Q: What does PBEsol on HSE06 geometries give for a Ta-for-Si substitution in 4H-carborundum (4H polytype, charge 0, spin 1/2, on the quasi-cubic site of Si, about C1 symmetry, nucleus: Si with 4 C at 1.87 to 1.90 Å, 3.21 Å from the atom with the most spin) (remark: not fully relaxed; the isotropic part lacks core polarization)?
A: The ²⁹Si Fermi contact term is -53.9 MHz and the anisotropic HF interaction constant b for ²⁹Si (defined by A∥ = a + 2b) is -2.21 MHz.

Task: estimate the DD-PBE0 on HSE06 geometries result for substitutional Se adjacent to substitutional N in diamond cubic elemental silicon (charge 0, spin 1/2, about C3v symmetry, nucleus: Si with 4 Si at 2.35 to 2.41 Å, 5.91 Å from the atom with the most spin, mean of 6 alike) (remark: the cell is far too small for this state; sensitive to the k-mesh; the isotropic part lacks core polarization).
Answer: ²⁹Si Fermi contact term -14.4 MHz and anisotropic HF interaction constant b for ²⁹Si (defined by A∥ = a + 2b) -0.50 MHz